Computed values

crystal & symmetry & functional & remark & mixing energy relative to Rb$_{2}$Mg$_{3}$SiAs$_{4}$ and Cs$_{2}$Mg$_{3}$SiAs$_{4}$ in the C222 structure [meV per atom] \\
\hline
Mg$_{3}$RbCsSiAs$_{4}$ & #3 & HSE06 & doubtful: it includes the strain energy of another functional's geometry & 0.807 \\